Simulation summary

LDA (VWN) gives TiCo2Al2 in I4/mmm an average DOS within approximately ±0.4 eV of the Fermi level of 1.041 states/eV per atom, a spin polarisation near the Fermi level of -31.15 % and a maximum local spin moment of 1.288 μB.
r2SCAN gives ScTi3As2 in I4mm an average DOS within approximately ±0.4 eV of the Fermi level of 0.783 states/eV per atom.
BEEF-vdW predicts that Si substituting for As in Sr5As3 in P63/mcm (1 in 12) has an average DOS within approximately ±0.4 eV of the Fermi level of 0.257 states/eV per atom.
r2SCAN gives a Ge_i^{×} center in hexagonal Nb5Ge3 (periodic cell with 32 atoms) an average DOS within approximately ±0.4 eV of the Fermi level of 0.562 states/eV per atom.
r²SCAN+rVV10 predicts that a Cu_Co center in CoPtNi2Al2 in P4mm (1 out of 4) has an average DOS within approximately ±0.4 eV of the Fermi level of 0.614 states/eV per atom, a spin polarisation near the Fermi level of -22.95 %, a total spin moment per cell of 5.624 μB and a maximum local spin moment of 1.711 μB.
LDA gives a Pb_As center in AsP in P21/m (1 out of 16) an average DOS within approximately ±0.4 eV of the Fermi level of 0.175 states/eV per atom.
mBEEF predicts that a neutral Hf vacancy (site 2 of 4) in Hf4TaSSe9 in P1 (30-atom cell) (remark: doubtful: the cell, or its vacuum, may be too small for this result) has an average DOS within approximately ±0.4 eV of the Fermi level of 0.110 states/eV per atom.
r2SCAN predicts that a Se_O center (5-fold site) in Ti4O5 in I4/m (1 out of 20) has an average DOS within approximately ±0.4 eV of the Fermi level of 0.458 states/eV per atom.
LDA gives a Ni_Zn center (site 3 of 5) in Ca2Zn7In in P-4m2 (dopant: Ni, 7.14%) an average DOS within approximately ±0.4 eV of the Fermi level of 0.477 states/eV per atom.
PBEsol predicts that In2Au2Sn3 in I4mm has an average DOS within approximately ±0.4 eV of the Fermi level of 0.409 states/eV per atom.
r²SCAN+rVV10+SOC predicts that PbTe3 in P4/nmm has an average DOS within approximately ±0.4 eV of the Fermi level of 0.486 states/eV per atom.
PBEsol gives RuPd5Pt3 in Imm2 (remark: doubtful) an average DOS within approximately ±0.4 eV of the Fermi level of 1.491 states/eV per atom, a maximum local spin moment of 1.120 μB and a formation energy referenced to the I4/mmm phases of RuPt8 and RuPd8 of -20.56 meV atom⁻¹.
HSE06 gives Nb substituting for Ta (site 3 of 3) in Ta5Mo3 in C2/m (1 in 15) an average DOS within approximately ±0.4 eV of the Fermi level of 0.641 states/eV per atom.
HSE06 predicts that a Sb_Cu center in Heusler TiCu2Al (1 out of 16) has an average DOS within approximately ±0.4 eV of the Fermi level of 0.338 states/eV per atom.
rev-vdW-DF2 predicts that WVS4 in Pmma has an average DOS within approximately ±0.4 eV of the Fermi level of 0.516 states/eV per atom.
PBEsol predicts that In substituting for Si in Ti5Si3 in P63/mcm (1 in 12) has an average DOS within approximately ±0.4 eV of the Fermi level of 0.716 states/eV per atom.
r²SCAN+rVV10 predicts that Sc3NiGa3Ge2 in P31m has an average DOS within approximately ±0.4 eV of the Fermi level of 0.455 states/eV per atom.
PBEsol predicts that a Nb_W center (site 1 of 2) in W3O8 in P2/c (1 out of 12) has an average DOS within approximately ±0.4 eV of the Fermi level of 0.409 states/eV per atom.
LDA gives a Ga_Ir^{×} center (9-fold site) in Y4Ir4Ga in C2/m (periodic cell with 27 atoms) an average DOS within approximately ±0.4 eV of the Fermi level of 0.641 states/eV per atom.
HSE06 gives a Ni_Pt center in BaPtCu in P-6m2 (1 out of 8) an average DOS within approximately ±0.4 eV of the Fermi level of 0.306 states/eV per atom.
r²SCAN+D3(BJ) gives a neutral W-on-Nb antisite in TaNb2WS8 in Imm2 (24-atom cell) (remark: doubtful: the cells may differ in a second way, such as a distortion that only some of them made, so their differences needn't come from the stated change) an average DOS within approximately ±0.4 eV of the Fermi level of 0.458 states/eV per atom.
PBEsol predicts that a Ca_Al^{×} center (site 3 of 3) in Ca2Pt3PdAl4 in P-4m2 (periodic cell with 30 atoms) has an average DOS within approximately ±0.4 eV of the Fermi level of 0.458 states/eV per atom.
PBEsol predicts that a V_In^{×} center in Sc6In2N in Fm-3m (periodic cell with 36 atoms) has an average DOS within approximately ±0.4 eV of the Fermi level of 0.929 states/eV per atom.
PBEsol predicts that La2NbIr4Ge3 in P-4m2 has an average DOS within approximately ±0.4 eV of the Fermi level of 0.616 states/eV per atom.